DFT results

When the (11$\bar{2}$0) TiMo$_{2}$RuN$_{4}$ surface (P$\bar{3}$m1) (film thickness 7.1 Å) is calculated with HSE06 hybrid DFT, the work function is 4.21 eV. We ran r2SCAN meta-GGA on the (110) Sc$_{2}$NiIn surface (P4/mmm) (film thickness 6.7 Å) and found that its work function is 3.85 eV. We ran HISS on the (110) surface of Ti2Rh (I4/mmm) (4.3 Å film) and found that its work function is 4.21 eV. We ran r2SCAN+SOC on the (0001) Pd$_{2}$Ag$_{7}$ surface (P$\bar{3}$1m) (film thickness 6.9 Å) and found that its work function is 4.56 eV. We ran DFT-LDA on a (110) thin film of Nb$_{5}$Pd$_{4}$As$_{4}$ (thickness of about 7 Å, with substitution of the outermost Pd by Au) and found that its work function is 5.00 eV. We ran r2SCAN+SOC on the (010) Gd$_{2}$B$_{3}$C$_{2}$ surface (Cmmm) (film thickness 6.8 Å) and found that its work function is 5.61 eV. We ran DFT (PBEsol) on the (110) surface of Sc5ZrRh4 (P4/mmm) (6.8 Å film) and found that its work function is 3.92 eV. We ran HSE06 hybrid DFT on the (110) RuNiCuAl$_{2}$ surface (I4mm) (film thickness 6.3 Å) (remark: doubtful) and found that its work function is 4.75 eV. When the (10-10) surface of Sc4Ni2ZnGa (R-3m) (5.3 Å film) is calculated with HSE06 hybrid DFT, the work function is 3.46 eV. We ran r2SCAN meta-GGA on the (0001) hexagonal Ni$_{3}$Sn surface (film thickness 8.4 Å) and found that its work function is 4.81 eV. We ran r2SCAN+D3(BJ)-ATM on an ultrathin sheet of TaSn$_{2}$S$_{4}$Se$_{2}$ (C2/m) (1 layer thick) and found that its work function is 5.43 eV. We ran HSE06 hybrid DFT on the (100) LaGa$_{2}$Al$_{4}$ surface (Cmmm) (film thickness 8.5 Å) and found that its work function is 3.98 eV. We ran r2SCAN meta-GGA on the (001) surface of V4AlSe8 (F-43m) (5.0 Å film) (remark: doubtful: the cell's symmetry or starting geometry may have kept it from a lower structure) and found that its work function is 5.46 eV. We ran DFT (PBEsol) on an ultrathin sheet of Sn$_{3}$CuO$_{4}$ (remark: doubtful) and found that its work function is 4.64 eV. We ran HSE06 hybrid DFT on the (11$\bar{2}$0) Sc$_{4}$PtNi$_{2}$Au surface (R$\bar{3}$m) (film thickness 9.1 Å) and found that its work function is 3.44 eV. When the (10$\bar{1}$0) MgYNi$_{2}$Si$_{2}$ surface (P$\bar{3}$m1) (film thickness 13.9 Å) is calculated with r2SCAN+rVV10, the work function is 4.76 eV. We ran HSE06 hybrid DFT on the (100) Ru$_{5}$Ir$_{4}$ surface (I4/mmm) (film thickness 12.1 Å) and found that its work function is 4.40 eV. We ran optPBE-vdW on the (11$\bar{2}$0) Mg$_{4}$RhAu$_{2}$Ag surface (R$\bar{3}$m) (film thickness 9.1 Å) and found that its work function is 4.21 eV. When the (010) NbRuP surface (Pnma) (film thickness 5.6 Å) is calculated with r2SCAN+SOC, the work function is 4.40 eV. We ran v2-sregTM on the (100) HfPdCuSi$_{2}$ surface (I$\bar{4}$m2) (film thickness 7.5 Å) and found that its work function is 4.37 eV. We ran HISS on the (11-20) surface of Pt2NiAg (R-3m) (5.5 Å film) and found that its work function is 4.59 eV. We ran r2SCAN meta-GGA on the (110) Mn$_{3}$Co surface (Fm$\bar{3}$m) (film thickness 4.0 Å) and found that its work function is 3.96 eV. We ran DFT (PBEsol) on the (11$\bar{2}$0) SrPd$_{2}$In surface (P6$_{3}$/mmc) (film thickness 9.2 Å) and found that its work function is 3.63 eV. We ran r2SCAN meta-GGA on the (100) Ga$_{3}$NAsSb surface (Imm2) (film thickness 3.7 Å) and found that its work function is 4.50 eV. We ran DFT-LDA on the (110) Ta$_{2}$WMn surface (Fm$\bar{3}$m) (film thickness 4.4 Å) and found that its work function is 4.35 eV. We ran DFT (PBEsol) on the (10-10) surface of HfTaN2 (P-3m1) (5.2 Å film) and found that its work function is 4.25 eV. When a (110) thin film of RhCo (~9 Å slab cut parallel to the {100} planes of the cubic parent structure) is calculated with DFT (PBEsol), the work function is 4.94 eV. We ran r2SCAN meta-GGA on a (11$\bar{2}$0) thin film of Mg$_{2}$YAs$_{2}$ (film thickness ~11 Å, plane indexed on the ordered lattice) and found that its work function is 3.35 eV. We ran HSE06 hybrid DFT on the (11$\bar{2}$0) PdNi$_{3}$ surface (R$\bar{3}$m) (film thickness 6.4 Å) (remark: doubtful) and found that its work function is 4.20 eV. When the (001) IrNi$_{2}$ surface (I4/mmm) (film thickness 10.3 Å) is calculated with r2SCAN meta-GGA, the work function is 4.85 eV. When the (10$\bar{1}$0) Zr$_{2}$CoGa$_{3}$ surface (P6$_{3}$/mmc) (film thickness 9.0 Å) is calculated with DFT (PBEsol), the work function is 3.74 eV. When the (10$\bar{1}$0) Y$_{3}$PdAl$_{3}$Si$_{2}$ surface (P$\bar{6}$2m) (film thickness 11.8 Å) is calculated with HSEsol, the work function is 2.92 eV.